Calculations on wurtzite Zn0.67Mg0.33O with Be on 16.7% of the cation sites (stress-free, one quasi-random Zn24Mg16Be8O48 cell) with DFT (LDA) (remark: not checked against measurements) yield an open-circuit LA velocity along c, vL^D of 7.32 km/s. With RPBE//rev-vdW-DF2, we obtain for adsorbed CH₃C(CH₃)NCCH on Co/Si-terminated CoSi(100) (remark: the same calculation in rev-vdW-DF2 missed its lab check) an adsorption energy E_ads (negative = bound) of -1.38 eV and a formation energy E_f with respect to gaseous CH₄, NH₃ and H₂ of 7.08 eV. Calculations on an O atom (bonded to 1 In, 1 Ga and 1 Zn; 3.96 Å from the defect) at interstitial H (charge +1; as a hydroxyl; nearest metals Zn at 2.5 Å, In at 2.6 Å, Zn at 2.6 Å, In at 2.8 Å and In at 3.0 Å) in a-InGaZnO₄ (low density, 4.75 g/cc) with LAK on r²SCAN geometries (remark: such values missed their lab check; a learned potential made the glass) yield a ¹⁷O quadrupolar coupling constant C_Q of 3.47 MHz. With DFT-r2SCAN, we obtain for an O vacancy with added H near the interface of SiO2 on the polar faces of 4H-SiC (d = 0.9 Å into a-SiO₂ from interface 1, 4H-SiC(0001) Si face / a-SiO₂) (remark: one site in one model; not checked against measurements) an Eb(H) at constant q = +1 (vs. free H atom, Eb > 0 means bound) of 4.01 eV and a H binding energy EB w.r.t. the free atom in the p-type limit (EF at the VBM of 4H-SiC, positive means bound) of 3.45 eV. Calculations on Si–O scission (cluster: Si(CH₃)(OH)₂-OSi(OH)₃, model for: low-k OSG, etchant: H₃PO₄, solvent: water) (with 3 extra explicit water molecules and 1 M etchant, via an associative route) with ωB97M-V/SMD//B3LYP-D4 (remark: this method missed its lab check) yield a free energy of the pre-reaction complex with respect to the isolated reactants at 25 °C of 21.6 kJ mol⁻¹, a G_rel of the intermediate (adduct, 25 °C, separated reactants as reference) of 75.8 kJ mol⁻¹, a free-energy change from the separated reactants to the second transition state (Si–O bond scission accompanied by hydrogen transfer) at 25 °C of 85.0 kJ mol⁻¹ and a relative Gibbs energy of the post-reaction complex (25 °C, separated reactants as zero) of 17.8 kJ mol⁻¹. Calculations on interstitial nitrogen (Nᵢ) in 4H-carborundum (spin magnetic moments of 1 and 0 μB in charge states 0 and -1, respectively, metastable in charge state 0) with DFT-r2SCAN (remark: such barriers missed their lab check, and real ones can be far lower) yield a classical electron-capture energy barrier from the crossing of the configuration-coordinate curves, initial charge 0 of 0.09 eV, a Marcus barrier for electron capture in charge state 0 of 0.00 eV, a ΔEb for hole capture, q = -1 (classical, from potential energy curves along the configuration coordinate) of 0.22 eV and a Marcus barrier height for hole trapping at the defect with charge -1 of 0.02 eV. Calculations on interstitial nickel (Niᵢ) in monoclinic hafnium(IV) oxide (space group P2₁/c) (charge -1, spin 1/2, about C1 symmetry, nucleus: Hf with 7 O at 2.10 to 2.26 Å and 1 Ni at 2.71 Å, 2.71 Å from the atom with the most spin) with DD-PBE0 on HSE06 geometries (remark: this charge is never the stable one) yield a spin density integrated over the atom's Voronoi cell of 0.017 electrons. With LAK, we obtain for BiPtSe (space group P2₁3) (r²SCAN geometry) a resistivity–mean free path product, constant-λ approximation of 21.9 ×10⁻¹⁶ Ω m². Calculations on Y on Si's site in beta-Si3N4 (space group P63/m) (charge -2, spin 1/2, about Cs symmetry, nucleus: Y with 5 N at 2.11 to 2.75 Å, part of the defect and with the most spin) with PBEsol on HSE06 geometries (remark: hardly checked against measurements for such a metal; this charge is never the stable one; the orbital term is left out, and may be large; the isotropic part lacks core polarization) yield an isotropic HFCC of ⁸⁹Y of -16.2 MHz and a ⁸⁹Y dipolar hyperfine coupling constant T (A∥ = A_iso + 2T) of -5.90 MHz. Calculations on an O atom (bonded to 1 In and 3 Zn; 3.07 Å from the defect) at interstitial H (charge -1; as a hydroxyl; nearest metals Zn at 2.3 Å, Zn at 2.4 Å, In at 2.5 Å, Ga at 2.6 Å and Ga at 2.8 Å) in non-crystalline In–Ga–Zn oxide with [In]:[Ga]:[Zn] = 1:1:2 with DFT-r2SCAN (remark: not checked against measurements; a learned potential made the glass; it may ionize in a larger cell; metals trap two of the electrons, and in HSE06 such forms are almost never as stable as charge +1; without the cell's charged background, about 0.2 eV higher per unit of positive charge; with the core hole its sign may differ) yield an O 1s BE shift (initial state only) vs. mean O BE of the defect-free film of -0.36 eV and an initial-state ΔBE(O 1s) vs. the same atom without the defect of 0.08 eV. Calculations on gaseous Co(CO)2(NO)(OH2) (name: aquadicarbonyl(nitrosyl)cobalt) with binary-encounter-Bethe (BEB) theory on Hartree-Fock orbitals with an ωB97M-V threshold (remark: not checked against measurements; its ionization threshold is unsure; Hartree-Fock's electronic state may differ from DFT's; spin-contaminated) yield a peak electron-impact total ionization cross section (TICS) of 12.5 Å² and an electron impact energy at maximum σ_ion of 106 eV. Calculations on interstitial silicon (Siᵢ) in InAl₇N₈ (space group Cm) (ordered alloy) with DD-RSH-CAM (remark: a lower state may be missing; not converged with the cell's size; this method missed its lab check on levels) yield a ZPL for capture of a valence-band hole (initial charge state -1) of 4.00 eV, a Franck-Condon shift dFC for capture of a hole by a center of charge -1 of 0.35 eV, a mean phonon energy of the q → q + 1 hole-capture transition with q = -1 of 144 meV, a ΔEb (classical, nonradiative hole capture, q = -1) of 9.57 eV, a PL peak position for radiative hole capture by the -1 charge state of 3.65 eV and an emission bandwidth at 300 K for hole capture by a center of charge -1 of 0.53 eV. Calculations on the elementary step SiFN(CH₃)₂* → SiN(CH₃)₂* + F* at the Ni/Si-terminated (111) surface of NiSi with harmonic transition-state theory on RPBE//rev-vdW-DF2 yield a log10 of the reverse rate constant in s⁻¹ at 300 °C, per site at unit coverages of 3.8. Calculations on a gallium atom occupying an aluminum lattice site (Ga_Al) in α-aluminum(III) oxide (charge +1, spin 1/2, about C1 symmetry, nucleus: Al with 6 O at 1.84 to 1.96 Å, 1.93 Å from the atom with the most spin) with DFT-HSE06 (remark: the isotropic part lacks core polarization) yield a ²⁷Al isotropic hyperfine coupling constant of -13.1 MHz and a ²⁷Al anisotropic hyperfine constant b (A∥ = a + 2b) of 0.82 MHz. Calculations on a parallel bilayer of PtSe2 in AbC CaB stacking (stacking order: bottom → top, anions: uppercase) with DFT (LDA) (remark: not checked against measurements; rough, as the gap is nearly or fully closed) yield a stacking energy relative to AbC AbC of 176.43 meV per unit cell and a distance from the top atomic plane of the lower layer to the bottom atomic plane of the upper layer of 3.616 Å. Calculations on a surface O atom (bonded to Si, and to Mo of the adsorbate; 0.4 Å below the adsorbate-free surface's top heavy atom) beside the adsorbed product of the step O-H* + MoCl5 → O-MoCl4* + HCl on hydroxylated α-cristobalite SiO₂(101) (single silanols, 4.9 OH/nm²) (adsorbed at a surface density of 0.61 × 10¹⁴ per cm²) with r²SCAN on r²SCAN+rVV10 geometries (remark: the product may have lower forms) yield a net Bader charge of the oxygen atom in the ground state of -1.21 e and a final-state partial charge on O from Bader analysis, including the charge of the core hole of -0.77 e. Calculations on the gas-phase reaction e + IrO(OH) → Ir(OH) + O⁺ + 2e with ωB97M-V//ωB97X-D3(BJ) (remark: not checked against measurements; includes a large, rough spin-orbit shift) yield a thermochemical threshold at 0 K of 19.35 eV. With ωB97M-V//ωB97X-D3(BJ), we obtain for gaseous Ni(O2CH)2 (name: bis(formato)nickel) (remark: a ground state's spin is unsure) a Ni 3d character of the orbital vacated on vertical ionization of 92 %, an O 2p character of the orbital vacated on vertical ionization of 8 % and a r.m.s. radius of the orbital that loses an electron on vertical ionisation of 0.9 Å. Calculations on 4H-SiC (P63mc) with Al on 2.78% of the C sites (1.3×10²¹ cm⁻³) (periodic array of neutral dopants, site beside 4 Si (quasi-cubic), at the undoped r2SCAN lattice, site symmetry 3m) with DFT-r2SCAN (remark: not checked against measurements; another form is close in energy, and other methods may prefer it) yield a mean bond distance between the aluminum atom and its first neighbours of 2.191 Å, a shortest bond length around Al of 2.165 Å, a longest bond distance from Al to its first coordination shell of 2.199 Å, a magnitude of the Al off-centring from the lattice site of 0.07 Å, a net magnetic moment per dopant of 0.78 μB and an avg. NN bond length of the replaced host atom (undoped) of 1.887 Å. Calculations on the gas-phase dissociation Ta(NtBu)(NMe2)3 → Ta(NtBu)(NMe2)2 + NMe2 with r²SCAN-D4//ωB97X-D3(BJ) (remark: not checked against measurements) yield a bond dissociation energy at 0 K of 3.75 eV. Calculations on the aqueous cleavage of the P-O bond of PO(OH)2-OSi(OH)3 (a cluster model of phosphosilicate glass) by HF with H3O⁺ (associative mechanism, 3 additional explicit waters, preformed etchant complex at 1 mol/L) with ωB97M-V/SMD//B3LYP-D4 (remark: this method missed its lab check; the change with temperature is unreliable) yield a Gibbs free energy barrier at 80 °C (largest rise from the reactants or any preceding minimum) of 104.9 kJ mol⁻¹ and a common logarithm of the transition-state theory (TST) rate per bond per second with 1 molar pre-associated etchant at 80 °C of -2.6. Calculations on a 5-atom Ti cluster on bare β-Mo2N(001) (lowest form found, unreacted with the surface) with DFT-PBEsol (remark: the same calculation in r2SCAN+rVV10 missed its lab check; rests on an intact structure that is metastable against reacting with the surface) yield an Eb/n relative to isolated adatoms (positive = attractive) of 0.53 eV, a detachment energy of one atom to an isolated adatom of 0.40 eV, an energy per metal atom referenced to the bulk phase of the metal of 0.15 eV, a cluster binding energy per atom with respect to atoms in vacuum (> 0 if bound) of 5.67 eV and an energy to split into supported clusters of 3 and 2 atoms of 1.18 eV. Calculations on a Ga atom (bonded to 4 O; 3.97 Å from the defect) at interstitial H (charge -1; as H on metal; nearest metals Zn at 1.7 Å, In at 1.9 Å, Zn at 2.8 Å, Zn at 2.9 Å and Zn at 3.2 Å) in non-crystalline In–Ga–Zn oxide with [In]:[Ga]:[Zn] = 1:3:6 with HSE06 on r²SCAN geometries (remark: such values missed their lab check; a learned potential made the glass; usually not the lowest form at this charge) yield a ⁷¹Ga C_Q of -8.9 MHz. Calculations on the Al-terminated γ-TiAl(110) slab with an adsorbed oxygen atom with optB88-vdW//rev-vdW-DF2 (remark: the same calculation in rev-vdW-DF2 missed its lab check) yield a formation energy relative to H₂O(g) and H₂(g) of -2.23 eV. With r²SCAN ΔSCF on r²SCAN+rVV10 geometries, we obtain for a Ti atom (in C6H18N3Ti; bonded to 3 N, and to 2 O of the surface) of the adsorbed product of the step Ti(NMe2)4 → Ti(NMe2)3* + NMe2* on O(2×1)/Mo(110) with threefold-hollow adsorption at θ_O = 0.5 (adsorbed at a surface density of 0.89 × 10¹⁴ per cm²) (remark: its lab check passed, but had no case like this; its calibration, in a metal, may not carry over; the product may have lower forms; less sure for a transition metal in a compound) a Ti 2p3/2 binding energy (referenced to the Fermi level, calibrated to one measured line) of 455.38 eV. Calculations on an isolated H adatom on Co(0001) with r²SCAN+rVV10 (remark: this method missed its lab check on barriers) yield a hopping diffusion barrier E_hop along the lowest-barrier direction of 0.178 eV. With LC-ωPBE-D3(BJ)/SMD//B3LYP-D4, we obtain for the breaking of the Si–F bond in Si(OH)₂F-F by aqueous OH⁻ (microsolvated by 3 extra waters, 1 mol/L etchant, associative route, not the most favorable path found) (remark: this method missed its lab check) a Gibbs free energy barrier at 25 °C (largest rise from the reactants or any preceding minimum) of 55.7 kJ mol⁻¹. With r²SCAN+rVV10, we obtain for a surface W atom (bonded to 10 W, and to S of the adsorbate; level with the adsorbate-free surface's top heavy atom; one of 2 alike) beside reacted HexSH (split into C6H13S (on W) and H (on W)) on clean W(110) (adsorbed at a surface density of 0.88 × 10¹⁴ per cm²) (remark: other products may be lower) a shortest W–W bond length of 2.69 Å, a largest bonded W–W distance of 3.22 Å and a W(surface)-S(adsorbate) bond distance of 2.41 Å. With r²SCAN+rVV10, we obtain for the Pt(111)/w-Al₀.₆₇Sc₀.₃₃N(0001)/Pt(111) capacitor in short circuit (8 cation planes thick, ordered alloy with zigzag chains of the rarer cation, fcc Pt strained to fit the film, single domain, with 1 N added for each outermost cation at its top interface) (remark: not checked against measurements; an interface reacted) an up-minus-down polarization difference in n-type SBH, averaged over both electrodes of -0.43 eV, an energy difference between the two polarisation directions (upward minus downward) of -1.37 J m⁻² and a top-electrode voltage at which both polarization states are equally stable (to first order) of 0.65 V. With DFT-r2SCAN, we obtain for an In atom (with a share of the trapped electrons; neighbours O at 2.10, 2.17, 2.18, 2.23 and 2.38 Å; nearest metal Ga at 3.06 Å; 2.55 Å from the defect) at interstitial H (charge -1; as a hydroxyl; nearest metals Ga at 2.5 Å, In at 2.6 Å, Ga at 2.7 Å, In at 2.7 Å and In at 3.5 Å) in amorphous InGaO_x (In/Ga = 1/2) (remark: such values missed their lab check, which had only other elements; a learned potential made the glass; metals trap two of the electrons, and in HSE06 such forms are almost never as stable as charge +1; includes a lasting rearrangement of the glass) a ¹¹⁵In quadrupolar coupling constant C_Q of -149 MHz and an asymmetry ηQ of the quadrupole coupling tensor of 0.68. Calculations on the HCl* → Cl* + H* step on Si-terminated RhSi(011), a MnP-type structure indexed with b < a < c with rev-vdW-DF2 (remark: this method missed its lab check) yield a forward barrier Ea,fwd, referenced to the adsorbed reactant of 0.09 eV and a transition-state energy relative to the gas-phase reactant of -0.25 eV. Calculations on an adatom of Cl on free-standing monolayer 1T-HfSe2 with DFT-HSE06 yield a stable defect charge q (EF = midgap) of -1 e, a q_max (stable charge states) of 1 e and a minimum stable charge state of -1 e.